Computed values

Calculations on Hf2NbIn in P4/mmm with DFT (r2SCAN) yield a bulk modulus of 115 GPa.

Calculations on SeO3 in Ama2 with r2SCAN+rVV10 yield an E_f of -0.39 eV/atom. When SeO3 (P-421c) is measured, the formation enthalpy is -39.9 kcal/mol (298 K).